Computed values

At the r²SCAN+D3(BJ)-ATM level, monoclinic rubidium tin trichloride(100) surface (space group P21/m) (slab thickness = 22.0 Å) shows an ionization energy of 6.03 eV.